DFT results

Within WC, a neutral B-on-Se antisite in a sheet of BSe (36-atom cell) (remark: doubtful) is found to have a work function φ of 5.6 eV.
Within r2SCAN+SOC, a neutral Si vacancy (site 1 of 5) in Ge10Si5C in P1 (32-atom cell) is found to have a near-Fermi-level density of states (DOS, window half-width ≈ 0.4 eV) of 0.099 states/eV per atom.